We ran r2SCAN meta-GGA on BaCuScS3 in Cmcm and found that its volume is 21.4 Å³ per atom. We ran r2SCAN meta-GGA on Ti3BeB4C in Amm2 and found that its calculated band gap is 0.00 eV.